Computed values

At the rev-vdW-DF2//r²SCAN+rVV10 level, MoF6 adsorbed on amorphous HfO2 with 6.7 OH per nm² (coverage 0.84 per nm², intact) (remark: not checked against measurements; partly dissociated, with a bond stretched by over 18%; one small patch, and a learned potential made the glass; a bond of the surface opens) shows a ΔE_ads (negative means binding) of -1.69 eV.

At the r²SCAN+rVV10//rev-vdW-DF2 level, MoOCl4 on O-precovered Mo(110) (6.2 O/nm²) (periodic surface cell of 1.12 square nanometres) (remark: the same calculation in rev-vdW-DF2 missed its lab check on clean surfaces; an adsorbed state may be short-lived; it may split as it lands) shows a binding energy to the surface (negative if bound) of -5.69 eV and a change in adsorption energy relative to the clean surface (positive = weaker binding) of 1.10 eV.